amorphous InGaZnO4 (cooled at 270 K/ps), O atom (neighbours Ga at 1.90 Å (which has 3 O), Zn at 1.97 Å (5 O), Ga at 2.02 Å (4 O), In at 2.19 Å (6 O); 3.03 Å from the defect) at an O vacancy (charge +1; the missing O was bonded to 2 In and 1 Ga; nearest metals Ga at 1.8 Å, In at 2.0 Å, In at 2.5 Å, Ga at 3.5 Å and In at 3.5 Å) by r²SCAN (remark: not checked against measurements; a learned potential made the glass; this form is never the stable one in HSE06) -> ¹⁷O isotropic hyperfine coupling constant -48.4 MHz, oxygen-17 principal hyperfine parameter A of smallest magnitude -39.6 MHz, principal value of A(¹⁷O) with the second-largest magnitude -39.7 MHz, ¹⁷O hyperfine tensor eigenvalue of greatest magnitude -65.9 MHz